According to MACE-MPA-0 (machine-learned potential), a (001) slab of diamond-cubic germanium (Fd-3m, cubic) (5.8 Å thick hydrogen-passivated film) has an excess energy per unit surface area vs. the bulk and free H<sub>2</sub> molecules of 0.561 J m-2.
At the DFT (PBE) level, a (0001) slab of hexagonal diamond silicon (P6<sub>3</sub>/mmc, hexagonal) (15.9 Å thick hydrogen-passivated film) shows an excess energy per unit surface area vs. the bulk and free H<sub>2</sub> molecules of 0.105 J m-2.